HSE06@PBE run on rock salt PbTe (space group Fm-3m, no. 225) finished: calculated largest energy gap near the Fermi level = 1.001 eV, calculated E_LUMO − E_HOMO = 1.001 eV [expt.: band gap 0.31 eV (cubic, 298 K)]
PBEsol run on ordered HgS0.5Se0.5 (space group P3m1, no. 156), (11-20) face, t_film = 6.4 Å finished: EA = 4.57 eV
PBEsol run on L21 Co2FeGe, (110) face, t_film = 6.0 Å finished: net magnetization = 1.23 Bohr magnetons per atom
vdW-DF2 run on niobium tungsten selenide NbWSe4 (space group Pmma, no. 51), As_Se defect (next to 1 Nb and 2 W), substitution level 1/16 finished: average DOS within approximately ±0.4 eV of the Fermi level = 0.521 states/eV per atom